With MACE-MPA-0 (machine-learned potential), we obtain for GeScBiSe2Te2 (No. 25) a formation energy of -0.58 eV/atom.
Calculations on SiGe7 (P-43m) with PET-OMat-S (machine-learned potential) yield a formation energy of 0.01 eV/atom.
With PBE, we obtain for WZr2MoSe8 (No. 25) (remark: doubtful: it includes the strain energy of another functional's geometry) a formation energy of -0.82 eV/atom.
Calculations on Si3C2Ge (No. 5) with PBE yield a formation energy of 0.24 eV/atom.